Simulation summary

Within hybrid DFT (HSE06), SnNi2Se2S in C2/m (remark: doubtful: it relaxed to a cell whose proportions differ from the given one's by over 8%) is found to have a mean atomic volume of 19.3 Å^3/atom.

TiSrF6 (110) in #225 (film 9.1 angstroms in thickness) was studied in DFT (PBEsol), where its calculated bandgap energy equals 3.12 eV.

Within r2SCAN+D3(BJ), ZnLiRbO2 (100) in #12 (film 14.3 angstroms in thickness) is found to have an IP of 2.82 eV.

Within r2SCAN+rVV10, the (100) surface of CsCuF3 in P4/mbm (9.7 Å film) is found to have a surface formation energy of 0.44 J m⁻².

Within LDA (VWN), L12 ZnCu3 (111) (film 8.4 angstroms in thickness) is found to have a calculated bandgap energy of 0.00 eV.

Within DFT (PBEsol), a neutral lanthanum vacancy defect in Ni2LaSi2 in #129 (30-atom host supercell, chemical potentials taken from the elemental phases) is found to have a ΔEf of 4.74 eV.

Within PET-OMat-S (machine-learned potential), the (101) surface of scheelite-type YVO4 in I41/a (4.6 Å film) is found to have a surface formation energy of 0.56 J m⁻².

CdZnAg4Cu6 in #38 was studied in MACE-MPA-0 (machine-learned potential), where its mean atomic volume equals 15.0 Å^3/atom.

Sr2ZnPBi (010) in #11 (film 8.9 angstroms in thickness) was studied in hybrid DFT (HSE06), where its calculated minimum vertical band gap equals 1.317 eV.

CaHOF in Pmn21 was studied in PET-OMAD-S (machine-learned potential), where its mean atomic volume equals 11.9 Å^3/atom.

SnCu8 (100) in #139 (film 7.8 angstroms in thickness) was studied in r2SCAN+D3(BJ), where its electron work function equals 4.45 eV.

Within DFT (PBEsol), MoV (110) in #227 (film 4.3 angstroms in thickness) is found to have a surface formation energy of 3.05 J m⁻².